Simulation summary

| crystal | case | method | remark | C 1s core-electron binding energy (CEBE) from the adsorbate-free substrate's vacuum level on a scale anchored to one measured line [eV] |
|---|---|---|---|---|
| non-crystalline SiO2 carrying 4.1 OH per nm² of surface | C atom (bonded to 3 H and Al; one of 2 alike) of intact adsorbed AlMe2Cl, at a coverage of 0.69/nm² | r2SCAN ΔSCF on r2SCAN+rVV10 geometries | its lab check passed, but had no case like this; one small patch, and a learned potential made the glass; the surface is metastable, as it has a lower form | 288.50 |